Simulation summary

Q: What does PBEsol+D3 give for Ag6SnSb [P-6m2] (remark: doubtful: it includes the strain energy of another functional's geometry)?
A: The formation energy from the elements is 0.02 eV atom⁻¹.

Task: estimate the PBEsol result for La2Ir2Pt2P3 [I-4m2, No. 119].
Answer: volume 17.9 Å³/atom

Q: What does HSEsol give for a Zr atom occupying a Sr lattice site (ZrSr) in SrAg5 [F-43m, No. 216] (1 in 4)?
A: The electronic density of states near the Fermi level (within about 0.4 eV) is 0.367 states/eV per atom.

Q: What does HSE06 give for the (100) facet of MgCd2O3 [Cmc21, No. 36] (5.3 Å film)?
A: The valence band maximum below the vacuum level is 6.22 eV.